DFT results

When ScGaN2 (space group R-3m, rhombohedral) (+3% strain along the [11-20] axis, no transverse cell relaxation) is calculated with PBEsol, the mean distance to the nearest neighbour is 2.159 Å, the shortest distance from Ga to its first shell of neighbours is 2.141 Å and the longest distance from Ga to its first shell of neighbours is 2.192 Å.
We ran PBEsol on tetragonal ZnF2 (+1.6% strain along the [100] axis, no transverse cell relaxation) and found that its mean electron mass is 0.42 m_e.